DFT results

Formula; Symmetry; Case; Functional; Result
HgSn2Se2Te; P3m1; -; PBEsol; calculated electronic band gap 0.0 eV
Cs5AgCl4; I4/mmm; [001] axis strained uniaxially by -1.6%; HSE06; volume 46 Å3/atom